With vdW-DF-cx, we obtain for the (100) surface of CoGe (Pnma) (13.4 Å film) a N(E) within ~0.2 eV of EF of 0.952 states/eV per atom, a spin polarization P close to the Fermi level of -27.02 % and a largest local spin magnetic moment μ_spin of 1.079 μB.
With DFT-HSE06, we obtain for Zr5RuCo4 (P4/mmm) a N(E) within ~0.2 eV of EF of 0.373 states/eV per atom, a spin polarization P close to the Fermi level of 52.76 % and a largest local spin magnetic moment μ_spin of 1.754 μB.